Simulation summary

## melt-quenched amorphous InGaZnO<sub>4</sub> (quench rate 270 K/ps), O atom (bonded to 3 Ga at 1.82 to 2.09 Å), defect-free quenched configuration #3
LAK on r2SCAN geometries results
remark: such values missed their lab check; a learned potential made the glass
quadrupole coupling C_Q of ¹⁷O: 4.87 MHz